Simulation summary

* reduced-density amorphous InGaZnO4 (ρ = 5.24 g cm⁻³), In atom (bonded to 5 O; 2.66 Å from the defect) at interstitial H (charge +1; as a hydroxyl; nearest metals Zn at 2.4 Å, In at 2.5 Å, In at 2.7 Å, In at 2.7 Å and Zn at 3.6 Å): r²SCAN (remark: such values missed their lab check, which had only other elements; a learned potential made the glass) ¹¹⁵In C_Q -143 MHz, quadrupolar asymmetry parameter ηQ 0.88